* Ba5Sb2AsO in Cmc2_1, #36: r2SCAN+rVV10 largest spin moment within a sphere 0.25 μB, best other order less best altermagnet -0.5 meV per magnetic atom